{"formula": "chalcopyrite SnBeP2", "xc": "r²SCAN", "sum of the elastic compliance constants s11 and s12 at 0 K [1/TPa]": 6.93, "elastic compliance S13 at 0 K [1/TPa]": -2.65, "elastic compliance S33 at 0 K [1/TPa]": 9.69}
{"formula": "Cu2CaO3", "sg": "Pmmn", "xc": "r²SCAN", "Ca-projected mean phonon frequency [cm-1]": 224, "Cu-projected mean phonon frequency [cm-1]": 210, "O-projected mean phonon frequency [cm-1]": 397}